Computed values

With r2SCAN meta-GGA, we obtain for Sc6YGaO12 (space group R-3) an effective mass of electrons of 1.85 m0.
Calculations on MgTiN2 (space group Pmmn) with DFT-LDA (remark: doubtful) yield an effective mass of electrons of 0.32 m0.
With GGA-PBEsol, we obtain for PbBa4O5 (space group I4) an effective mass of electrons of 0.70 m0.
With r²SCAN+D3(BJ), we obtain for Ca2NaSbO (space group P4/mmm) an effective mass of electrons of 0.19 m0.
Calculations on In2SrI4 (space group C2/m) with r2SCAN meta-GGA yield an effective mass of electrons of 0.43 m0.
With r2SCAN meta-GGA, we obtain for AgMgCsTe2 (space group I-4m2) an effective mass of electrons of 0.20 m0.
With r2SCAN meta-GGA, we obtain for Al2GaLuS6 (space group R3m) an effective mass of electrons of 0.30 m0.
With r2SCAN meta-GGA, we obtain for Sr2CP2ClBr (space group Cm) (remark: doubtful) an effective mass of electrons of 3.42 m0.
With GGA-PBEsol, we obtain for Cd3Al3SbAs2Se3 (space group Cm) an effective mass of electrons of 0.08 m0.
Calculations on CdKP (space group P6_3/mmc) with r2SCAN meta-GGA yield an effective mass of electrons of 0.08 m0.
Calculations on scheelite NbLuO4 with GGA-PBEsol (remark: doubtful) yield an effective mass of electrons of 2.11 m0.
Calculations on NbGaSr2O6 (space group I4/m) with DFT-LDA (remark: doubtful) yield an effective mass of electrons of 1.46 m0.